{"compound": "N at the symmetric tilt GB in hcp Ru with boundary plane (11-24) and tilt axis [1-100]", "system": "areal solute density 1.55 atoms/nm²", "method": "RPBE", "remark": "the same calculation in r2SCAN missed its lab check", "strongest-binding-site segregation energy, relative to the most stable site in bulk Ru (negative if bound) [eV]": -1.67}